Calculated properties

Q: What does WC give for In2GaSbAs2 [Imm2] (remark: doubtful)?
A: The shear modulus (Hill average) is 26.77 GPa, the Young's modulus (Hill average) is 68.90 GPa, the Poisson's ratio (Hill average) is 0.287, the Vickers hardness (empirical estimate) is 4.042 GPa, the longitudinal speed of sound in a polycrystal is 4.044 km/s and the transverse speed of sound in a polycrystal is 2.211 km/s.

Q: What does PET-OMat-S (machine-learned potential) give for L12 ScPd3 [Pm-3m]?
A: The shear modulus (Hill average) is 51.61 GPa, the Young's modulus (Hill average) is 138.0 GPa, the elastic constant C11 is 177.7 GPa, the elastic constant C12 is 122.8 GPa, the elastic constant C44 is 78.69 GPa and the Poisson's ratio (Hill average) is 0.337.

Q: What does MACE-MPA-0 (machine-learned potential) give for Ta3W3C5 [Cm]?
A: The shear modulus (Hill average) is 136.1 GPa, the Young's modulus (Hill average) is 350.7 GPa, the Poisson's ratio (Hill average) is 0.288, the longitudinal speed of sound in a polycrystal is 5.524 km/s, the transverse speed of sound in a polycrystal is 3.013 km/s and the elastic Debye temperature is 441.7 K.

Task: estimate the SevenNet-l3i5 (machine-learned potential) result for Ru5Ni [P-3m1].
Answer: shear modulus (Hill average) 78.59 GPa, Young's modulus (Hill average) 214.5 GPa, elastic constant C11 371.7 GPa, elastic constant C12 224.0 GPa, elastic constant C13 186.1 GPa and elastic constant C33 442.2 GPa